trigonal CsHgScCl6 in P312 by G0W0+BSE → binding energy of the lowest direct exciton 1.446 eV, energy of the lowest bright exciton 4.132 eV, refractive index at 589 nm with excitons 1.727
monoclinic AsOF in P21, -0.5% (010) biaxial strain by HSE06+BSE → binding energy of the lowest direct exciton 1.180 eV, energy of the lowest bright exciton 4.429 eV, refractive index at 589 nm with excitons 1.965